r2SCAN+rVV10 run on AgZnInSe₃ in C222₁, no. 20 finished: bulk modulus = 59 GPa
r2SCAN meta-GGA run on Ba₂LaBiO₆ in C2/m, no. 12 finished: bulk modulus = 115 GPa
r2SCAN+rVV10 run on K₂Sn₂S₃ in P2₁/c, no. 14 finished: bulk modulus = 19 GPa
GGA-PBEsol run on La₅Ir₁₉P₁₂ in P6̄2m, no. 189 finished: bulk modulus = 228 GPa
r2SCAN meta-GGA run on Ta₁₁PtSi₂₄ in C2, no. 5 finished: bulk modulus = 191 GPa
r2SCAN meta-GGA run on Hf₁₅Ti₁₆MnAl₁₆ in P3̄m1, no. 164 finished: bulk modulus = 112 GPa
r2SCAN+rVV10 run on Sc4As3S in Cmmm finished: bulk modulus = 97 GPa
r2SCAN+rVV10 run on PbGe₃ in P4̄m2, no. 115 finished: bulk modulus = 55 GPa